Calculated properties

Calculations on the reaction N-H* + HfCl4 → N-HfCl3* + HCl at a full inhibitor layer of butanoic acid (bound by nPrCOOH + NH2* → C4H7O2* + NH3; 4.3 per nm²) on amorphous Si<sub>3</sub>N<sub>4</sub>, surface groups: 4.3 NH<sub>2</sub>/nm² + 4.3 NH/nm² (10 Pa gas pressure, 1.16 nm² cell) with transition-state theory on optB88-vdW//r2SCAN+rVV10 (remark: not checked against measurements; from a constrained structure, not a true saddle; its edge-sharing tetrahedra may be unusually reactive; one patch of a glass that a learned potential made; the slab has a lower form; the true top may be higher; with estimated vibrations) yield a log10 of net reaction events per site per second at 150 °C, disregarding competing reactions of -4.7, a log10 of net reaction events per site per second at 250 °C, disregarding competing reactions of -4.1 and a log10 of net reaction events per site per second at 350 °C, disregarding competing reactions of -3.7. With PBEsol ΔSCF on HSE06 geometries, we obtain for a Si atom (bonded to 4 O at 1.61 to 1.64 Å; 2.0 Å into the amorphous SiO2 from the interface) in a stack of SiO<sub>2</sub> on (001)-oriented Si (remark: atoms' shifts narrowly missed their lab check; one small model of the interface; the frozen core made Si's shifts 12% too large in test molecules; includes this model's interface dipole) a Si 2p core-level shift with respect to the mean binding energy in the silicon interior of 3.92 eV, an initial-state contribution to the Si 2p core-level shift relative to the mean line inside the Si of 1.91 eV and a final-state (relaxation) component of the Si 2p chemical shift referenced to the mean peak position inside the silicon of 2.01 eV. With HSE06 + transition-state theory with r2SCAN prefactors, we obtain for V_O in amorphous In-Zn-O (In:Zn = 1:3 at. ratio) (sample #7, 153 atoms) (remark: a learned potential made the glass; not checked against measurements; corrected for the glass's own relaxation) a log D (base 10, D in cm²/s) for the +2 charge state at 100 °C of -18.5, a log D (base 10, D in cm²/s) for the +2 charge state at 200 °C of -14.9, a log D (base 10, D in cm²/s) for the +2 charge state at 300 °C of -12.7 and a log D (base 10, D in cm²/s) for the +2 charge state at 400 °C of -11.1. Calculations on an O atom (bonded to 2 Ga and 1 Zn; 2.91 Å from the defect) (the higher in coupling of 2 such) at an O vacancy holding one H (charge -1; as H on metal; the missing O was bonded to 1 Ga and 2 Zn; nearest metals Ga at 1.6 Å, Zn at 2.4 Å, Zn at 2.8 Å, Zn at 3.3 Å and Ga at 3.3 Å) in low-density amorphous structure of InGaZnO<sub>4</sub> at 5.53 grams per cubic centimetre with HSE06 on r2SCAN geometries (remark: such values missed their lab check; a learned potential made the glass; metals trap two of the electrons, and in HSE06 such forms are almost never as stable as charge +1) yield a C_Q(¹⁷O) of 5.49 MHz. With r2SCAN, we obtain for the Pt<sub>i</sub> defect in PtAl<sub>2</sub> (space group Fm-3m) (remark: not checked against measurements) an effective formation energy at 300 °C and exact stoichiometry of 0.50 eV. Calculations on Hf<sub>0.5</sub>Zr<sub>0.5</sub>O<sub>2</sub>:Ga (Pca2₁, 6.25% cation-site substitution, 1.56% of O sites vacant for charge balance) ((001)-oriented film at -3% epitaxial strain, biaxial, one Hf<sub>15</sub>Zr<sub>15</sub>Ga<sub>2</sub>O<sub>63</sub> special quasirandom structure, uniform switching through the t-phase) with HSE06 on r2SCAN+rVV10 geometries yield a computed E<sub>g</sub> (at the transition state) of 5.30 eV. With DD-RSH-CAM, we obtain for the Pd<sub>i</sub> defect in zinc-blende GaAs (remark: a lower state may be missing; a further charge may be stable; this method missed its lab check) a sole stable charge state of 0.00 e. Calculations on adsorbed AlI<sub>3</sub> on Al/Ni-terminated NiAl(110) with rev-vdW-DF2 yield a ΔE<sub>ZPE</sub>,ads of 0.01 eV, a Bader charge on the adsorbate (net) of 0.01 e, a work function change upon adsorption at one adsorbate per 0.94 nm² of 0.08 eV and a harmonic ν<sub>max</sub> of the adsorbate of 314 cm⁻¹. With rev-vdW-DF2//r2SCAN+rVV10, we obtain for the reaction [C4H4N]* + Hf(NMe2)4 → NMe2* + [C4H4N]Hf(NMe2)3 (Hf(NMe2)4 = tetrakis(dimethylamido)hafnium) at a full inhibitor layer of pyrrole (bound by pyrrole + OH* → C4H4N* + H2O; 3.3 per nm²) on amorphous HfO<sub>2</sub> surface bearing 6.7 OH groups per nm² (1.19 nm² periodic slab model) (remark: not checked against measurements; one patch of a glass that a learned potential made; other bonds change too) a reaction energy from the separated reactants to the separated products of 0.13 eV. With ωB97X-D3(BJ), we obtain for gaseous SiHFBr2⁻ (doublet, anion of: dibromofluorosilane) a Hirshfeld N<sub>α</sub> − N<sub>β</sub> for the F atom of 0.03 and a per-atom Br Hirshfeld spin population of 0.19. With HSE06 on r2SCAN geometries, we obtain for an O atom (neighbours Zn at 2.02 Å (which has 4 O), Zn at 2.03 Å (4 O), In at 2.08 Å (4 O), In at 2.29 Å (6 O); 5.34 Å from the defect) at an O vacancy (charge +1; the missing O was bonded to 2 In and 2 Zn; nearest metals Zn at 2.1 Å, Zn at 2.2 Å, In at 2.3 Å, In at 2.6 Å and Zn at 3.3 Å) in amorphous indium zinc oxide with an atomic In:Zn ratio of 1:2 (remark: a learned potential made the glass; it may ionize in a larger cell; this form is never the stable one in HSE06) a N<sub>s</sub>↑ − N<sub>s</sub>↓ in the atom's PAW sphere of 0.005 electrons and a l = 1 projected spin population in the atom's PAW augmentation sphere of 0.053 electrons. Calculations on Bi segregated at the Σ5 (310)[001] symmetric tilt grain boundary in fcc Cu (Cu substitutional site, 1.1 Å off the boundary plane, 1 solute/0.81 nm²) with r2SCAN (remark: this method missed its lab check) yield a solute segregation energy, referenced to a substitutional site in bulk Cu (negative values favour segregation) of -0.87 eV. Calculations on the removal of one surface atom as AlF(g) on Al(110) surface carrying 8.9 adsorbed fluorine atoms per nm², with no termination before adsorption (in-plane supercell area: 0.90 nm2) with RPBE//r2SCAN+rVV10 (remark: not checked against measurements; a rebuilt layer, which a real surface needn't reach; an upper bound) yield an E<sub>removal</sub> (easiest site found, any ligands from the surface) of 2.04 eV. With r2SCAN, we obtain for lanthanum diffusing interstitially in CuAu-type In<sub>0.5</sub>Ga<sub>0.5</sub>As (an ordered alloy, path: the lowest for long-range travel within one plane, charge +3) (remark: a rival form or path lies close; not checked against measurements) an activation volume for migration (positive when the barrier increases with pressure) of 1.4 Å^3, a strain derivative of the migration barrier for biaxial strain in the (001) plane (tensile positive) of 3 meV/%, a (∂E<sub>m</sub>/∂ε)_min over orientations, uniaxial stress along [100] in the tetragonal setting, tension positive of -32 meV/% and a maximum strain derivative of the migration barrier over orientations, for tensile strain under uniaxial stress along [100] of the tetragonal cell of 35 meV/%. With binary-encounter-Bethe (BEB) theory on Hartree-Fock orbitals with an ωB97M-V threshold, we obtain for gaseous SeOF2 (name: difluorooxoselenium) (remark: not checked against measurements) a total ionization cross section at an incident electron energy of 200 eV of 5.36 Å², a total ionization cross section at an incident electron energy of 500 eV of 3.48 Å² and a total ionization cross section at an incident electron energy of 1000 eV of 2.20 Å². With HSE06 ΔSCF, we obtain for an O atom (bonded to 1 H at 1.00 Å, 1 Ga at 1.87 Å and 1 Zn at 1.97 Å; bonded to the added H; 2.5 Å into the amorphous In3GaZn2O8 from the interface) at an O vacancy with added 2 H (charge +4; 0.3 Å into the amorphous In3GaZn2O8 from the interface) in a stack of a-Al<sub>2</sub>O<sub>3</sub> on a-In<sub>3</sub>GaZn<sub>2</sub>O<sub>8</sub> (remark: atoms' shifts narrowly missed their lab check; one small model of the interface; includes a wider rearrangement of the stack; the passivant doesn't stay bonded at the defect; a lower structure may be missing) an O 1s binding energy shift relative to the average inside the defect-free amorphous In<sub>3</sub>GaZn<sub>2</sub>O<sub>8</sub> of 2.11 eV. Calculations on conversion of the ring species cyclo[C(CH)CHCHCHCH]* to cyclo[C(C)CHCHCHCH]* with release of H* onto Rh(211) with RPBE//rev-vdW-DF2 yield an energy barrier for the surface reaction from the adsorbed initial state of 0.24 eV. Calculations on SiH<sub>3</sub>SiH<sub>2</sub> on the SiCl-modified CoSi<sub>2</sub>(111) slab (silicon termination, initial SiCl surface density 5.4 per nm²) (periodic surface cell of 1.12 square nanometres) with r2SCAN+rVV10//rev-vdW-DF2 (remark: the same calculation in rev-vdW-DF2 missed its lab check on clean surfaces; a bond is so stretched that an adsorbate may be little more than its pieces) yield an adsorption energy penalty vs. the clean surface (positive = weaker binding) of 0.74 eV. Calculations on an O atom (bonded to 4 Hf at 2.18 to 2.33 Å; 2.2 Å from the defect's centre; 4.6 Å into the amorphous HfO2 from the electrode's outer plane) at an O vacancy (3.3 Å into the amorphous HfO2 from the electrode's outer plane) in a stack of Ru(0001)/amorphous HfO<sub>2</sub>/Ru(0001) stack with PBEsol ΔSCF on r2SCAN geometries (remark: atoms' shifts narrowly missed their lab check; one small model of the interface; the stack has a lower, rebuilt form; the oxide's binding energies are probably too high) yield a Fermi-level-referenced O 1s binding energy (calibrated with one measured line) of 531.17 eV. Calculations on CH<sub>4</sub>* → CH<sub>3</sub>* + H* on Ir(111) precovered with 7.8 CH/nm² (periodic surface cell of 1.03 square nanometres) with harmonic transition-state theory on r2SCAN+rVV10//rev-vdW-DF2 (remark: the same calculation in rev-vdW-DF2 missed its lab check on clean surfaces' barriers) yield a log10(k<sub>1</sub>/s⁻¹), forward step, T = 200 °C of 0.9, a log10(k<sub>1</sub>/s⁻¹), forward step, T = 300 °C of 2.4, a log10(k<sub>1</sub>/s⁻¹), forward step, T = 400 °C of 3.5, a base-10 logarithm of the per-site reverse rate constant in s⁻¹ at 300 °C and unit coverages of 6.2 and a log10 of the reactive sticking coefficient at 300 °C, neglecting site blocking by the layer of -8.6. Calculations on the aqueous conversion of [CeF4(H2O)2]⁻ (distorted octahedral, doublet) to [CeF4(H2O)3]⁻ (capped trigonal prismatic, doublet) (equation balanced using liquid H2O) with ωB97M-V/SMD//B3LYP-D4 with no outer waters (remark: not checked against measurements) yield a standard Gibbs free energy change at 25 °C of 9.6 kJ mol⁻¹. Calculations on an isolated P⁰–Ni⁰ atom pair (lowest-energy state found, classical scattering from the repulsive branch, as a function of c.m. collision energy) with scalar-relativistic MP2 (remark: not checked against measurements; less sure, as one determinant describes the pair poorly; far from CCSD(T), as second order isn't enough) yield a MTCS at 100 eV of 2.80 Å², a MTCS at 300 eV of 1.75 Å², a MTCS at 1000 eV of 0.895 Å² and a MTCS at 3000 eV of 0.418 Å². Calculations on substitutional W on the Co site at a prismatic ⟨a⟩ edge dislocation in Co (space group P6<sub>3</sub>/mmc) (b = 1/3⟨11-20⟩, ξ ∥ [0001], gliding on (1-100), periodic images of the defect 8.2 Å apart along the line) with RPBE yield a distance between W and its closest neighboring atom at the core of 2.48 Å, a Löwdin charge on W at the dislocation core of -0.10 e, a local magnetic moment of W at the dislocation core (Hirshfeld partitioning) of 0.56 μB, a lowest-energy site to core center distance of 1.3 Å and an excess Voronoi cell volume at its preferred segregation site in the solute-free core of 18.3 %. Calculations on the reaction [C6H5S]* + Ru(EtCp)2 → EtCp* + [C6H5S]Ru(EtCp) (Ru(EtCp)2 = bis(ethylcyclopentadienyl)ruthenium) at a full inhibitor layer of benzenethiol (bound by PhSH → C6H5S* + ½ H2; 2.8 per nm²), less one molecule per cell, on bare TiN(100) (1.78 nm² cell) with rev-vdW-DF2//r2SCAN+rVV10 (remark: not checked against measurements) yield a reaction energy from the separated reactants to the separated products of 2.84 eV. With transition-state theory on optB88-vdW//r2SCAN+rVV10, we obtain for the reaction O-H* + MoCl5 → O-MoCl4* + HCl at a full inhibitor layer of 1,3-diisopropylimidazol-2-ylidene (bound by IiPr → IiPr*; 0.9 per nm²) on amorphous Al<sub>2</sub>O<sub>3</sub> surface bearing 7.2 OH groups per nm² (10 Pa gas pressure, 1.11 nm² cell) (remark: not checked against measurements; one patch of a glass that a learned potential made; the slab has a lower form; with estimated vibrations) an Arrhenius parameter E<sub>a</sub> for the rate constant from the adsorbed state at 400 °C of 0.56 eV, a log10 of the first-order rate constant for reaction of the adsorbed species, in s⁻¹, at 400 °C of 9.0, a log10 of the reverse rate constant in s⁻¹ at 400 °C of 6.3 and a log10 γ (γ = reaction probability per collision) at 400 °C of 0.0. With RPBE//rev-vdW-DF2, we obtain for ligand dissociation (Al(CH<sub>3</sub>CH(CH<sub>2</sub>)CH<sub>3</sub>)3Cl* → Al(CH<sub>3</sub>CH(CH<sub>2</sub>)CH<sub>3</sub>)2Cl* + CH<sub>3</sub>CH(CH<sub>2</sub>)CH<sub>3</sub>*) on the Al termination of Al<sub>3</sub>Ti(110) (remark: no saddle, as the path falls straight to the products) a maximum energy along the proposed reaction path, relative to the adsorbed reactant of 0.40 eV. With PBE0-D3(BJ), we obtain for the gas-phase reaction Ti(CH3)2Cp2 → Ti(CH2)Cp2 + CH4 (remark: not checked against measurements) a reaction enthalpy at 298 K of 88.3 kJ mol⁻¹ and an entropy change on reaction at a temperature of 298 K and a pressure of 1 bar of 135 J/(mol K). Calculations on ordinary Zn–O bond in the vicinity of the interface of amorphous HfO<sub>2</sub> on amorphous In<sub>3</sub>GaZn<sub>2</sub>O<sub>8</sub> (0.9 Å into the amorphous HfO2 from interface 1, total charge 0, reaction: among the atoms of Zn-O + HF, a step that breaks O-H and Hf-O and forms Zn-O, O-Hf and O-H) with r2SCAN + transition-state theory with a kT/h prefactor (remark: one path at one site in one model; a more direct path may be much lower; more than one step, with one saddle converged; not checked against measurements) yield a decadic logarithm of the forward rate constant in 1/s, corrected for zero-point energy, at 125 °C of -1.0, a decadic logarithm of the forward rate constant in 1/s, corrected for zero-point energy, at 400 °C of 4.9, a base-10 logarithm of the reverse rate constant (s⁻¹) including zero-point energy at 125 °C of -7.9 and a base-10 logarithm of the reverse rate constant (s⁻¹) including zero-point energy at 400 °C of 0.9. Calculations on an isolated S⁰–Cs⁰ atom pair (lowest electronic state found, relative to the separated-atom limit) with scalar-relativistic LDA (remark: not checked against measurements) yield an E<sub>int</sub> at R = 0.25 Å of 9095.4 eV, an E<sub>int</sub> at R = 0.3 Å of 6044.3 eV, an E<sub>int</sub> at R = 0.35 Å of 4078.3 eV, an E<sub>int</sub> at R = 0.4 Å of 2856.7 eV, an E<sub>int</sub> at R = 0.45 Å of 2075.3 eV and an E<sub>int</sub> at R = 0.5 Å of 1556.7 eV. With LAK, we obtain for H_i defect in an MIM stack, Ru(0001)/a-Al<sub>2</sub>O<sub>3</sub>/Ru(0001) (1.1 Å from the outermost atomic plane of the electrode at interface 1, 10.5×10¹³ cm⁻²) (remark: one site in one model; not checked against measurements) an E<sub>f</sub> at the electrode's E<sub>F</sub> (H<sub>2</sub> molecule reference) of -0.55 eV. Calculations on the Σ3 [1-10] (11-1)/(-1-15) asymmetric tilt boundary in CsCl-type RhAl with PBEsol (remark: not checked against measurements) yield a grain boundary energy per unit area of 1.028 J/m². With HSE06, we obtain for the V<sub>O</sub>–B<sub>Mg</sub> complex in MgO (space group Fm-3m) (ground-state configuration in each charge state) (remark: an unsure charge correction; not checked against measurements) a relaxation volume in charge state +3 with the Fermi level at the valence band maximum of 10.3 Å^3 and a charge-state +3 relaxation volume, Fermi level pinned to the conduction band edge of 41.3 Å^3.